Computed values

At the DFT-PBEsol level, Zn2OS (I-42d) shows a harmonic mean of the directional hole effective masses of 0.419 m0.

At the OFR2 level, MoMnIrGe (F-43m) (remark: doubtful) shows a volume of 14 Å³/atom.